Calculated properties

We ran DFT-r2SCAN on Cr5Se8Sr [Cm, #8] and found that its volume is 21.7 Å³ per atom. When ScY4 [I4/mmm, #139] is calculated with DFT-r2SCAN, the volume is 31.6 Å³ per atom. When C17H12Br2N4O2S [P-1, #2] is calculated with r²SCAN+rVV10, the volume is 11.2 Å³ per atom. We ran DFT-r2SCAN on BiCo2GaS6 [P21/m, #11] and found that its volume is 18.7 Å³ per atom. When Au6MgPd [Fmmm, #69] is calculated with DFT-r2SCAN, the volume is 17.1 Å³ per atom. When Al4Au2Hf3 [C2/m, #12] is calculated with DFT-r2SCAN, the volume is 17.8 Å³ per atom. We ran r²SCAN+rVV10 on TlAg3ZrTe4 [P-43m] and found that its volume is 34.4 Å³ per atom. When Hg3Ga4I4 [C2/m] is calculated with r²SCAN+rVV10, the volume is 32.9 Å³ per atom. When Cl6Cs2HgNb [C2/m, #12] is calculated with r²SCAN+rVV10, the volume is 37.7 Å³ per atom. We ran DFT-r2SCAN on La(CO3)(OH) [P212121, #19] and found that its volume is 11.5 Å³ per atom. We ran r²SCAN+rVV10 on C14H9BrN2 [P21, #4] and found that its volume is 10.3 Å³ per atom. When Cu5Sc [F-43m, #216] is calculated with DFT-r2SCAN, the volume is 13.2 Å³ per atom. When CeP4PuY2 [P2/m, #10] is calculated with DFT-r2SCAN, the volume is 23.9 Å³ per atom. We ran DFT-r2SCAN on Ba3Ga2Ge3 [Cmcm] and found that its volume is 28.7 Å³ per atom. When B2Cu2S3Se [C2, #5] is calculated with DFT-r2SCAN, the volume is 14.7 Å³ per atom. We ran DFT-r2SCAN on HfNbO4 [Cmmm] and found that its volume is 12.3 Å³ per atom.